1. SiMe3Cl adsorbed on bare Si(100), with buckled dimers (p(2×2)), coverage 0.85 per nm², intact: ωB97M-V//r²SCAN+rVV10 (remark: the same calculation in r2SCAN+rVV10 missed its lab check; at best metastable, as a reacted form is lower in r2SCAN+rVV10) ΔE$_{ads}$ (negative means binding) -0.82 eV
2. MeOH adsorbed on hydroxylated monoclinic HfO2(001), with 7.6 bridging OH per nm², coverage 0.95 per nm², intact: HSE06-D3//r²SCAN+rVV10 (remark: not checked against measurements) ΔE$_{ads}$ (negative means binding) -1.04 eV
3. AlCl₃/(2×2)-O/Ir(111) with a quarter monolayer of fcc-site O, coverage 0.98 per nm², intact: vdW-DF2 (remark: not checked against measurements; counts from the monomer, though the vapour can be largely dimers) ΔE$_{ads}$ (negative means binding) -1.66 eV
4. pyridine adsorbed on fluorinated wurtzite ZnO(10-10), with 11.9 F per nm², coverage 0.75 per nm², intact: r²SCAN+rVV10 (remark: not checked against measurements; the surface is metastable, as it has a lower form; a bond of the surface opens) ΔE$_{ads}$ (negative means binding) -1.53 eV
5. SiH3(NMe2) adsorbed on α-quartz SiO2(0001) with 9.7 geminal silanols per nm², coverage 0.70 per nm², intact: RPA@PBEsol//r²SCAN+rVV10 (remark: not checked against measurements) ΔE$_{ads}$ (negative means binding) -0.40 eV
6. Rh(acac)3 adsorbed on Rh(111) precovered with 1.3 acac per nm², 1.57 nm² cell, acac: acetylacetonate: RPBE//rev-vdW-DF2 (remark: the same calculation in rev-vdW-DF2 missed its lab check on clean surfaces) binding energy to the surface (negative if bound) 2.71 eV, change in E$_{ads}$ with respect to the pristine surface (positive = less strongly bound) 1.16 eV
7. MoO$_2$I$_2$ adsorbate on Mo$_5$Si$_3$(110), Si-terminated: rev-vdW-DF2 (remark: this method missed its lab check) binding energy to the surface (negative if bound) -3.43 eV, ΔE$_f$ [Mo(s), HI(g), H$_2$O(g), H$_2$(g) reference] -4.01 eV
8. adsorbed Cl atom on the Si-terminated tetragonal MoSi$_2$(112) surface precovered with 7.3 Si atoms/nm², 1.24 nm² cell: rev-vdW-DF2 (remark: this method missed its lab check on clean surfaces; the surface itself rearranges; the layer rearranges into a lower form than its reference; the search may have missed a lower arrangement of the layer) binding energy to the surface (negative if bound) -3.61 eV, change in E$_{ads}$ with respect to the pristine surface (positive = less strongly bound) 0.17 eV
9. EtCOOH adsorbed on Si0.5Ge0.5(100)-(2×1), with one H on each dimer atom, coverage 0.82 per nm², intact: r²SCAN+rVV10 (remark: not checked against measurements; one random arrangement of the alloy; at best metastable, as a reacted form is lower in r2SCAN+rVV10) ΔE$_{ads}$ (negative means binding) -0.38 eV
10. GaMe3 adsorbed on a free monolayer of MoS2, with one top S in 16 missing, coverage 0.72 per nm², intact: RPBE-D3//r²SCAN+rVV10 (remark: not checked against measurements) ΔE$_{ads}$ (negative means binding) -0.62 eV
11. atomic H adsorbed on fluorinated α-Al2O3(1-102), with 8.2 terminal F and 8.2 bridging F per nm², coverage 0.82 per nm²: r²SCAN+rVV10 (remark: not checked against measurements; the surface is metastable, as it has a lower form) ΔE$_{ads}$ (negative means binding) -0.07 eV, adsorption energy relative to ½ H$_2$ 2.26 eV
12. atomic I adsorbed on Al/Ni-terminated NiAl(110) precovered with 4.3 I per nm², 0.94 nm² cell: r²SCAN+rVV10//rev-vdW-DF2 (remark: the same calculation in rev-vdW-DF2 missed its lab check on clean surfaces) binding energy to the surface (negative if bound) -2.37 eV, change in E$_{ads}$ with respect to the pristine surface (positive = less strongly bound) 0.53 eV
13. AlH2Cl adsorbed on Mo(110): r²SCAN+rVV10//rev-vdW-DF2 (remark: the same calculation in rev-vdW-DF2 missed its lab check; some starts fell apart, so it may be short-lived) binding energy to the surface (negative if bound) -3.45 eV, ΔE$_f$ (vs. Al(s), HCl(g), H$_2$(g)) -3.55 eV
14. N atom adsorbed on the clean Ta(110) surface, coverage 0.81 per nm²: RPBE (remark: the same calculation in r2SCAN+rVV10 missed its lab check) ΔE$_{ads}$ (negative means binding) -7.75 eV, adsorption energy relative to ½ N$_2$ -2.68 eV
15. Ru(0001) with adsorbed NO: optB88-vdW//rev-vdW-DF2 (remark: the same calculation in rev-vdW-DF2 missed its lab check) binding energy to the surface (negative if bound) -2.79 eV, formation energy E$_f$ with respect to gaseous NH$_3$, H$_2$O and H$_2$ 1.30 eV
16. AlMe2Cl adsorbed on Ge(100)-(2×1), with one OH and one H on each dimer, and every OH on the same side of the row, coverage 0.78 per nm², intact: RPA+rSE@PBEsol//r²SCAN+rVV10 (remark: not checked against measurements; counts from the monomer, though the vapour can be largely dimers) ΔE$_{ads}$ (negative means binding) -1.90 eV
17. bare m-ZrO$_2$(-111) with adsorbed HfCl$_4$, coverage 0.75 per nm², intact: RPA@PBEsol//r²SCAN+rVV10 (remark: not checked against measurements; partly dissociated, with a bond stretched by over 18%) ΔE$_{ads}$ (negative means binding) -3.20 eV
18. CH3CHCH2 adsorbed on Ni(111): r²SCAN+rVV10//rev-vdW-DF2 (remark: the same calculation in rev-vdW-DF2 missed its lab check) binding energy to the surface (negative if bound) -1.31 eV, formation energy relative to CH$_4$(g) and H$_2$(g) 1.86 eV
19. HfCl$_4$ on AlN(0001) where each top Al atom carries either OH (three in four) or H$_2$O (one in four), coverage 1.00 per nm², intact: ωB97M-V//r²SCAN+rVV10 (remark: not checked against measurements; the slab has an unscreened polarization field; the surface is metastable, as it has a lower form; at best metastable, as a reacted form is lower in r2SCAN+rVV10; a bond of the surface opens) ΔE$_{ads}$ (negative means binding) -2.33 eV
20. HfF4 adsorbed on 4H-SiC(0001), with one OH on each top Si atom, coverage 1.02 per nm², intact: rev-vdW-DF2//r²SCAN+rVV10 (remark: not checked against measurements; an idealized termination) ΔE$_{ads}$ (negative means binding) -1.45 eV
21. AlEt3 adsorbed on β-Si3N4(0001) with 6.0 F and 6.0 NH per nm², coverage 0.67 per nm², intact: r²SCAN+rVV10 (remark: not checked against measurements; counts from the monomer, though the vapour can be largely dimers; at best metastable, as a reacted form is lower in r2SCAN+rVV10) ΔE$_{ads}$ (negative means binding) -0.90 eV
22. (benzene)(1,3-cyclohexadiene)ruthenium adsorbed on bare TiN(100), coverage 0.86 per nm², intact: r²SCAN+rVV10 (remark: this method missed its lab check; partly dissociated, with a bond stretched by over 18%) ΔE$_{ads}$ (negative means binding) -1.12 eV
23. Zr(NMe2)4 adsorbed on bare rutile TiO2(110), coverage 0.87 per nm², intact: rev-vdW-DF2//r²SCAN+rVV10 (remark: not checked against measurements; partly dissociated, with a bond stretched by over 18%; the gap nearly closes, so it's sensitive to the cell and method; depends on the slab's thickness; at best metastable, as a reacted form is lower in r2SCAN+rVV10) ΔE$_{ads}$ (negative means binding) -2.27 eV
24. AlMe2Cl adsorbed on fluorinated bixbyite In2O3(111), with 3.4 bridging F per nm², coverage 0.56 per nm², intact: RPA+rSE@PBEsol//r²SCAN+rVV10 (remark: not checked against measurements; counts from the monomer, though the vapour can be largely dimers; at best metastable, as a reacted form is lower in r2SCAN+rVV10) ΔE$_{ads}$ (negative means binding) -2.26 eV
25. atomic F adsorbed on the clean InP(110) surface, coverage 0.68 per nm²: HSE06-D3//r²SCAN+rVV10 (remark: the same calculation in r2SCAN+rVV10 missed its lab check) ΔE$_{ads}$ (negative means binding) -3.12 eV, adsorption energy relative to ½ F$_2$ -2.35 eV